SiH3(NiPr2) adsorption on clean P6_3mc ZnO(10-10), non-dissociative adsorption, θ = 0.75 nm⁻² / r²SCAN+rVV10 (remark: at best metastable, as a reacted form is lower in r2SCAN+rVV10) / slab deformation energy: 0.35 eV / deformation energy of the adsorbate: 0.40 eV / interaction energy of the deformed adsorbate and surface: -2.23 eV / dispersion component of the adsorption energy from the nonlocal correlation functional: -0.61 eV